| formula | space group | case | method | remark | result | measured |
|---|---|---|---|---|---|---|
| WPt5(10-10) | R32 | 8.3 Å thick layer | r²SCAN | - | density of states N(E) averaged over approximately E_F ± 0.2 eV 0.787 states/eV per atom | - |
| Sr2NiCu(10-10) | P6_3/mmc | 7.2 Å thick layer | r2SCAN+rVV10 | doubtful | density of states N(E) averaged over approximately E_F ± 0.2 eV 0.732 states/eV per atom | - |
| 3C-aluminum nitride | - | - | r²SCAN | - | shear modulus (VRH average) 132.2 GPa; Hill Young's modulus E_H 327.9 GPa; c11 307.9 GPa; c12 161.7 GPa; c44 196.5 GPa; ν (Hill average) 0.240 | AlN (P63mc): shear modulus 130 GPa, Poisson's ratio 0.237 (ceramic); AlN (hexagonal, P63mc): Young's modulus 350 GPa (ceramic) |
| PtSSe | Cm | sheet, 2 layers | rVV10 | - | cleaving energy 0.52 J m⁻² | - |
| Ti3TaAl2N2 | P3m1 | - | mBEEF | - | density of states N(E) averaged over approximately E_F ± 0.4 eV 0.404 states/eV per atom | - |
| TiMoC(11-20) | R3m | 4.5 Å thick layer | LDA | - | theoretical energy band gap 0.00 eV | - |
| ScPdSi | P-6m2 | (11-20) surface, 8.4 Å film | PBEsol | - | surface energy 1.88 J m⁻² | - |
| Ta2Co12AlGa | I4/mmm | - | AM05 | doubtful: it includes the strain energy of another functional's geometry | formation energy per atom -0.17 eV atom⁻¹ | - |
| α′-Ag3In | Pm-3m | Ti substituting for In, 1 in 8 | vdW-DF3-opt2 | - | density of states N(E) averaged over approximately E_F ± 0.4 eV 0.364 states/eV per atom | - |
| FeCoNi3(11-20) | R3m | 7.4 Å thick layer | PBEsol | - | average nearest-neighbor distance 2.368 Å; slab thickness d between the centres of the outermost atoms 6.119 Å; minimum distance between any two atoms 2.322 Å | - |
| MgIn2GeO6 | R3 | neutral oxygen vacancy (site 1 of 2), 40-atom simulation cell | CAM-B3LYP | - | theoretical maximum gap around the Fermi energy 4.954 eV; theoretical HOMO-LUMO energy gap ΔE_HL 4.954 eV | - |
| D022 vanadium trialuminide | - | iron substituting for vanadium, doped with 20% iron | LDA | - | density of states N(E) averaged over approximately E_F ± 0.4 eV 0.393 states/eV per atom; spin polarization near E_F -15.41 %; total magnetic moment per cell 1.559 μB; maximum local spin moment 1.300 μB | - |